First-principles data

Within r²SCAN+rVV10, a single Co atom adsorbed on a pseudomorphic Nb bilayer on Ta(110) (remark: functionals disagree on its spin; the added element's arrangement is assumed) is found to have a nearest-neighbor Nb distance at the saddle point of the minimum-barrier hop of 2.43 Å, a height above the topmost atom of the clean surface at the saddle point of the lowest-barrier hop of 1.86 Å, a Bader charge at the saddle point for the most favorable hop of -0.46 e and an abs(μ_spin) on the adatom (Hirshfeld, easiest-hop saddle) of 1.90 Bohr magnetons.
a single Si adatom on Nb(100) was studied in r²SCAN+rVV10, where its shortest adatom–Nb bond length at the global-minimum site equals 2.60 Å, its height h at the preferred adsorption site, above the top atom of the clean surface equals 1.28 Å, its Bader charge at the lowest-energy site equals -1.10 e and its magnitude of the Hirshfeld atomic spin population N↑ − N↓ of the adatom at the minimum-energy site equals 0.00 Bohr magnetons.